Calculated properties

According to transition-state theory on r2SCAN+rVV10 with PBEsol's prefactor, Rh/Rh(111), single adatom at a B-type step with alternating Rh and Ti edge atoms (remark: this method missed its lab check on barriers; the adatom is metastable, as it's lower once it enters or rearranges the surface; the slab's magnetism may be an artefact; the added element's arrangement is assumed) has a rate per path of hopping along the step's foot (25 °C) of 250 s⁻¹, a rate per path of hopping along the step's foot (100 °C) of 23000 s⁻¹, a rate per path of hopping along the step's foot (250 °C) of 4e+06 s⁻¹ and a rate per path of hopping along the step's foot (400 °C) of 6.9e+07 s⁻¹.